Simulation summary

| crystal | space group | method | result |
|---|---|---|---|
| MgRhZn | Amm2 | r2SCAN meta-GGA | average volume of magnesium atoms by Bader partitioning 5.4 Å3; average volume of rhodium atoms by Bader partitioning 23.8 Å3; average volume of zinc atoms by Bader partitioning 14.5 Å3 |
| CaMg5Sn2 | Immm | r2SCAN meta-GGA | calculated band gap 0.00 eV |
| Zr2N2Se | P63/mmc | r2SCAN meta-GGA | hydrostatic pressure coefficient of the energy gap 0.0 meV/GPa; calculated slope of Eg versus the natural logarithm of volume 0.00 eV; calculated logarithmic volume derivative of the minimum direct bandgap -0.98 eV; K 160 GPa |
| Ba2Ir3CuSn4 | P-4m2 | r2SCAN meta-GGA | average volume of barium atoms by Bader partitioning 24.9 Å3; average volume of iridium atoms by Bader partitioning 27.1 Å3; average volume of copper atoms by Bader partitioning 17.3 Å3; average volume of tin atoms by Bader partitioning 21.6 Å3 |